[DFT (LDA)] cubic Al2Ni in Fm-3m: heat of formation = -0.47 eV/atom
[DFT-PBEsol] cubic antiperovskite SnSr3O: heat of formation = -1.58 eV/atom
[MACE-MPA-0 (machine-learned potential)] Sr2Y2CuAgSeSTe4 in Amm2, 1 + 1 superlattice: heat of formation = -1.34 eV/atom
[hybrid DFT (HSE06)] monoclinic CoTi2Sb in P21/m: heat of formation = -0.32 eV/atom
[MACE-MPA-0 (machine-learned potential)] cubic GaFeMnMo in F-43m: heat of formation = -0.09 eV/atom
[DFT-PBEsol] orthorhombic PtRuV2 in Pmmm, superlattice with 3/3 periodicity: heat of formation = -0.34 eV/atom
[SCAN+rVV10] Zn2SSe in I-42d (remark: doubtful: it includes the strain energy of another functional's geometry): heat of formation = -0.86 eV/atom
[DFT (r2SCAN)] tetragonal AlTiW2Ta4 in P4/mmm, superlattice with 1/1 periodicity: heat of formation = -0.08 eV/atom
[DFT (LDA)] monoclinic Mg2SrBaO8 in C2, superlattice with 2/2 periodicity (remark: doubtful: it includes the strain energy of another functional's geometry): heat of formation = -2.09 eV/atom
[DFT-PBEsol] orthorhombic WB4 in Immm: heat of formation = -0.16 eV/atom
[hybrid DFT (HSE06)] L12 Ir3V: heat of formation = -0.60 eV/atom
[DFT-PBEsol] orthorhombic Ni6VTa in Pmm2, superlattice with 1/1 periodicity: heat of formation = -0.31 eV/atom
[hybrid DFT (HSE06)] tetragonal PtCsFrH2 in P4/mmm, superlattice with 2/2 periodicity: heat of formation = -0.33 eV/atom
[RPA@r2SCAN] tetragonal MnVTa2 in P4/mmm: heat of formation = -0.12 eV/atom
[MACE-MPA-0 (machine-learned potential)] monoclinic BiU2SbTe2 in P21/m, superlattice with 2/2 periodicity: heat of formation = -0.48 eV/atom
[DFT-PBEsol] trigonal BiIn2Au2 in P-3m1: heat of formation = -0.12 eV/atom